Relaxed structures from a DFT study of the reaction B-O-H* + SiH3(NiPr2) → B-O-SiH3* + HNiPr2 (next cycle's ligand exchange; following O-H* + BCl3 → O-BCl2* + HCl and then O-BCl2* + H2O → O-BCl(OH)* + HCl and then O-BCl(OH)* + H2O → O-B(OH)2* + HCl; the grafted B is bonded to one O of the surface) on α-cristobalite SiO2(101) with 4.9 single silanols per nm²

They can include metastable forms, forms that only their symmetry keeps from distorting, and reference structures, such as a clean host or a free molecule. Many lattices were held, and may come from another functional. Learned potentials proposed many of the starting structures, and made any amorphous part.

A slab (1 B, 6 C, 34 H, 1 N, 66 O and 33 Si atoms), relaxed in r2SCAN+rVV10 with the first 40 atoms held:
141
Lattice="12.8567 0 0 -2.0524 12.6918 0 0 0 27.5" pbc="T T F"
H 7.08 2.814 6
H 3.353 5.987 6
H -0.375 9.16 6
H 8.755 12.333 6
H 1.73 0.184 6.474
H 10.859 3.357 6.474
H 7.132 6.53 6.474
H 3.405 9.703 6.474
O 5.86 1.102 7.332
O 2.133 4.275 7.332
O 11.262 7.448 7.332
O 7.535 10.621 7.332
Si 6.589 2.542 7.355
Si 2.862 5.715 7.355
Si -0.866 8.888 7.355
Si 8.264 12.061 7.355
Si 2.254 0.294 7.843
O 9.266 0.518 7.774
Si 11.383 3.467 7.843
O 5.539 3.691 7.774
Si 7.656 6.64 7.843
O 1.812 6.864 7.774
Si 3.929 9.813 7.843
O 10.942 10.037 7.774
O 0 2.816 7.898
O 9.129 5.989 7.898
O 5.402 9.162 7.898
O 1.675 12.335 7.898
Si 5.232 0.017 8.345
O 2.383 1.84 8.29
Si 1.505 3.19 8.345
O 11.512 5.013 8.29
Si 10.634 6.363 8.345
O 7.785 8.186 8.29
Si 6.907 9.536 8.345
O 4.058 11.358 8.29
O 7.806 2.577 8.414
O 4.078 5.75 8.414
O 0.351 8.923 8.414
O 9.48 12.096 8.414
Si 9.112 1.723 8.847
Si 10.773 11.237 8.849
O 10.41 2.682 8.865
Si 5.378 4.893 8.857
O 6.681 5.847 8.867
Si 1.647 8.066 8.853
O 2.955 9.017 8.871
O -0.771 12.183 8.871
O 1.544 3.835 9.819
O 10.681 7.008 9.821
O 6.935 10.15 9.837
O 5.259 0.605 9.857
O 8.959 1.155 10.348
O 10.494 10.667 10.333
O 5.187 4.323 10.359
O 1.413 7.512 10.355
O 0.172 2.083 11.213
O 9.206 5.326 11.19
Si 4.629 0.325 11.32
Si 0.905 3.528 11.262
Si 10.008 6.731 11.254
O 5.493 8.488 11.278
Si 6.292 9.901 11.294
O 1.783 11.597 11.266
O -0.16 4.691 11.615
O 8.99 7.928 11.606
O 5.301 11.124 11.64
O 3.618 1.527 11.699
Si 11.033 10.815 11.848
Si 9.455 1.385 11.872
Si 5.67 4.509 11.896
Si 1.904 7.64 11.89
O -0.36 10.134 11.919
O 3.386 7.034 12.049
O 10.92 0.765 12.138
O 7.154 3.912 12.118
O 9.567 2.951 12.256
Si 8.697 4.306 12.348
O 5.765 6.071 12.31
Si 1.133 10.558 12.323
O -1.644 12.361 12.278
Si 12.482 1.08 12.374
O 2.073 3.568 12.372
O 11.162 6.705 12.388
Si 4.911 7.441 12.376
O 2 9.188 12.383
O 7.452 9.89 12.419
O 5.77 0.282 12.47
O 8.383 0.638 12.806
Si 3.371 2.695 12.802
O 4.652 3.69 12.847
Si -0.39 5.821 12.752
O 0.888 6.812 12.839
Si 8.77 9.027 12.777
Si 5.137 12.246 12.805
O 10.033 10.037 12.85
O -0.118 1.786 13.823
O 8.908 5.024 13.803
O 1.125 11.262 13.78
O 4.943 8.116 13.856
H 0.802 1.77 14.136
H 9.814 4.988 14.145
O 2.971 2.081 14.241
O -0.744 5.102 14.171
H 8.662 7.336 14.227
O 8.491 8.286 14.195
H 5.801 8.387 14.205
H -0.424 4.196 14.283
O 5.185 11.619 14.284
H 3.445 1.308 14.629
H 2.805 9.605 14.618
H 4.462 11.052 14.611
H 6.298 1.69 14.717
B 2.05 11.435 14.771
H 6.352 3.422 15.047
O 2.917 10.419 15.128
O 2.118 12.64 15.377
C 6.56 2.436 15.47
H 7.636 2.378 15.654
H 4.88 0.133 16.089
H 7.51 0.217 16.237
H 4.687 2.385 16.46
C 5.741 2.263 16.74
H 4.206 10.927 17.147
C 7.168 0.215 17.275
N 5.827 0.867 17.283
H 5.811 4.336 17.32
H 5.935 10.938 17.514
H 8.495 1.892 17.74
C 4.988 11.45 17.701
C 6.05 3.362 17.757
H 7.101 3.378 18.047
C 8.219 0.915 18.135
H 9.126 0.305 18.163
H 3.6 1.462 18.455
Si 4.747 0.543 18.628
H 2.215 11.836 18.565
H 5.449 3.254 18.665
H 4.776 11.358 18.773
H 7.867 1.045 19.164
H 5.352 0.766 19.967

A slab (1 B, 6 C, 34 H, 1 N, 66 O and 33 Si atoms), relaxed in r2SCAN+rVV10 with the first 40 atoms held:
141
Lattice="12.8567 0 0 -2.0524 12.6918 0 0 0 27.5" pbc="T T F"
H 7.08 2.814 6
H 3.353 5.987 6
H -0.375 9.16 6
H 8.755 12.333 6
H 1.73 0.184 6.474
H 10.859 3.357 6.474
H 7.132 6.53 6.474
H 3.405 9.703 6.474
O 5.86 1.102 7.332
O 2.133 4.275 7.332
O 11.262 7.448 7.332
O 7.535 10.621 7.332
Si 6.589 2.542 7.355
Si 2.862 5.715 7.355
Si -0.866 8.888 7.355
Si 8.264 12.061 7.355
Si 2.254 0.294 7.843
O 9.266 0.518 7.774
Si 11.383 3.467 7.843
O 5.539 3.691 7.774
Si 7.656 6.64 7.843
O 1.812 6.864 7.774
Si 3.929 9.813 7.843
O 10.942 10.037 7.774
O 0 2.816 7.898
O 9.129 5.989 7.898
O 5.402 9.162 7.898
O 1.675 12.335 7.898
Si 5.232 0.017 8.345
O 2.383 1.84 8.29
Si 1.505 3.19 8.345
O 11.512 5.013 8.29
Si 10.634 6.363 8.345
O 7.785 8.186 8.29
Si 6.907 9.536 8.345
O 4.058 11.358 8.29
O 7.806 2.577 8.414
O 4.078 5.75 8.414
O 0.351 8.923 8.414
O 9.48 12.096 8.414
Si 9.112 1.723 8.846
Si 10.772 11.237 8.848
O 10.41 2.681 8.864
Si 5.377 4.891 8.86
O 6.68 5.847 8.866
Si 1.647 8.066 8.853
O 2.956 9.016 8.869
O -0.772 12.183 8.869
O 5.268 0.621 9.847
O 1.55 3.836 9.818
O 10.69 7.019 9.814
O 6.908 10.151 9.842
O 8.959 1.149 10.345
O 10.486 10.658 10.326
O 5.19 4.318 10.362
O 1.419 7.509 10.355
O 0.206 2.068 11.213
O 9.236 5.303 11.151
Si 10.02 6.719 11.243
O 1.831 11.577 11.241
Si 4.638 0.323 11.305
Si 0.928 3.518 11.267
O 5.528 8.459 11.305
Si 6.303 9.884 11.313
O -0.144 4.673 11.628
O 8.987 7.899 11.606
O 3.602 1.501 11.685
O 5.295 11.08 11.716
Si 11.055 10.793 11.832
Si 9.478 1.371 11.862
Si 5.68 4.479 11.901
Si 1.915 7.636 11.889
O -0.332 10.126 11.864
O 3.397 7.029 12.044
O 10.944 0.754 12.111
O 7.179 3.907 12.103
O 9.582 2.935 12.254
Si 8.724 4.299 12.321
O 5.76 6.035 12.337
Si 1.153 10.556 12.302
O -1.63 12.338 12.269
O 5.795 0.322 12.441
Si 12.507 1.061 12.366
O 2.107 3.565 12.367
O 11.175 6.696 12.373
Si 4.922 7.415 12.394
O 2.014 9.182 12.384
O 7.489 9.895 12.411
O 8.417 0.612 12.805
Si 3.38 2.658 12.806
Si -0.379 5.815 12.751
O 0.901 6.803 12.836
Si 8.791 9.009 12.772
O 10.074 9.995 12.838
Si 5.135 12.262 12.817
O 4.688 3.625 12.854
O 1.113 11.283 13.74
O -0.105 1.761 13.817
O 8.954 5.045 13.76
O 4.956 8.081 13.878
H 0.811 1.739 14.145
H 9.862 5.003 14.1
O 2.969 2.036 14.234
O -0.755 5.111 14.172
H 8.691 7.328 14.233
O 8.495 8.273 14.189
H -0.408 4.222 14.323
H 5.819 8.297 14.252
O 5.099 11.734 14.344
H 3.388 1.227 14.644
H 2.773 9.641 14.581
H 4.391 11.103 14.604
H 7.584 2.062 14.665
B 1.995 11.47 14.783
H 7.1 3.721 15.024
O 2.894 10.449 15.098
H 5.225 2.233 15.431
O 2.025 12.629 15.445
C 7.289 2.743 15.468
H 6.252 0.319 15.762
C 6.028 2.283 16.173
H 8.131 2.858 16.156
N 6.137 0.837 16.64
H 8.202 0.578 16.695
H 5.216 4.16 16.756
H 4.965 11.054 16.896
H 3.313 1.208 17.236
Si 4.426 0.229 17.3
C 5.591 3.263 17.254
C 7.385 0.448 17.413
H 2.145 11.472 17.525
C 5.24 11.661 17.761
H 4.786 2.869 17.876
H 6.414 3.563 17.901
H 6.214 11.317 18.114
H 7.971 2.306 18.396
C 7.667 1.29 18.645
H 4.509 11.489 18.555
H 4.869 0.56 18.716
H 8.495 0.825 19.186
H 6.804 1.328 19.31

A slab (1 B, 6 C, 34 H, 1 N, 66 O and 33 Si atoms), relaxed in r2SCAN+rVV10 with the first 40 atoms held:
141
Lattice="12.8567 0 0 -2.0524 12.6918 0 0 0 27.5" pbc="T T F"
H 7.08 2.814 6
H 3.353 5.987 6
H -0.375 9.16 6
H 8.755 12.333 6
H 1.73 0.184 6.474
H 10.859 3.357 6.474
H 7.132 6.53 6.474
H 3.405 9.703 6.474
O 5.86 1.102 7.332
O 2.133 4.275 7.332
O 11.262 7.448 7.332
O 7.535 10.621 7.332
Si 6.589 2.542 7.355
Si 2.862 5.715 7.355
Si -0.866 8.888 7.355
Si 8.264 12.061 7.355
Si 2.254 0.294 7.843
O 9.266 0.518 7.774
Si 11.383 3.467 7.843
O 5.539 3.691 7.774
Si 7.656 6.64 7.843
O 1.812 6.864 7.774
Si 3.929 9.813 7.843
O 10.942 10.037 7.774
O 0 2.816 7.898
O 9.129 5.989 7.898
O 5.402 9.162 7.898
O 1.675 12.335 7.898
Si 5.232 0.017 8.345
O 2.383 1.84 8.29
Si 1.505 3.19 8.345
O 11.512 5.013 8.29
Si 10.634 6.363 8.345
O 7.785 8.186 8.29
Si 6.907 9.536 8.345
O 4.058 11.358 8.29
O 7.806 2.577 8.414
O 4.078 5.75 8.414
O 0.351 8.923 8.414
O 9.48 12.096 8.414
Si 9.111 1.723 8.846
Si 10.772 11.236 8.848
O 10.41 2.681 8.864
Si 5.377 4.891 8.86
O 6.68 5.847 8.866
Si 1.647 8.066 8.853
O 2.955 9.016 8.869
O -0.772 12.182 8.869
O 5.269 0.621 9.847
O 1.549 3.837 9.818
O 10.688 7.018 9.815
O 6.906 10.152 9.841
O 8.957 1.147 10.344
O 10.488 10.657 10.326
O 5.193 4.316 10.363
O 1.421 7.508 10.355
O 0.211 2.065 11.213
O 9.241 5.3 11.155
Si 10.022 6.717 11.246
O 1.843 11.573 11.242
Si 4.645 0.322 11.306
Si 0.931 3.516 11.268
O 5.54 8.455 11.311
Si 6.308 9.884 11.316
O -0.143 4.669 11.633
O 8.989 7.895 11.613
O 3.605 1.496 11.687
O 5.296 11.075 11.725
Si 11.063 10.79 11.83
Si 9.481 1.365 11.859
Si 5.685 4.475 11.901
Si 1.922 7.632 11.887
O -0.324 10.123 11.855
O 3.405 7.026 12.036
O 10.949 0.747 12.099
O 7.183 3.9 12.101
O 9.587 2.929 12.252
Si 8.729 4.293 12.322
O 5.766 6.03 12.338
Si 1.16 10.552 12.299
O -1.623 12.335 12.266
O 5.802 0.325 12.441
Si 12.51 1.056 12.363
O 2.112 3.565 12.365
O 11.182 6.697 12.373
Si 4.928 7.411 12.395
O 2.021 9.177 12.383
O 7.501 9.904 12.405
O 8.425 0.605 12.806
Si 3.382 2.656 12.806
Si -0.374 5.815 12.753
O 0.909 6.798 12.835
Si 8.796 9.012 12.774
O 10.086 9.989 12.838
Si 5.138 12.26 12.822
O 4.693 3.621 12.854
O 1.114 11.275 13.739
O -0.11 1.752 13.816
O 8.958 5.033 13.763
O 4.955 8.073 13.88
H 0.804 1.727 14.149
H 9.864 4.985 14.107
O 2.97 2.037 14.235
O -0.752 5.12 14.178
O 8.488 8.287 14.193
H -0.388 4.242 14.346
H 8.708 7.348 14.255
H 5.817 8.283 14.261
O 5.099 11.739 14.353
H 3.388 1.226 14.643
H 2.776 9.639 14.592
H 4.393 11.106 14.613
H 7.665 2.004 14.734
B 1.994 11.467 14.783
H 7.152 3.673 14.998
O 2.893 10.449 15.106
H 5.262 2.205 15.372
O 2.02 12.63 15.438
C 7.323 2.715 15.491
H 6.253 0.301 15.795
C 6.029 2.274 16.149
H 8.126 2.865 16.217
H 5.216 4.174 16.643
N 6.116 0.84 16.658
H 8.18 0.593 16.78
H 4.953 11.068 16.966
H 3.272 1.222 17.198
C 5.546 3.283 17.182
Si 4.387 0.246 17.29
C 7.341 0.468 17.473
H 2.102 11.491 17.528
H 4.7 2.916 17.763
C 5.192 11.684 17.836
H 6.335 3.586 17.87
H 6.155 11.35 18.228
H 7.885 2.344 18.446
H 4.433 11.517 18.603
H 4.801 0.592 18.711
C 7.58 1.33 18.701
H 8.394 0.88 19.274
H 6.697 1.372 19.338
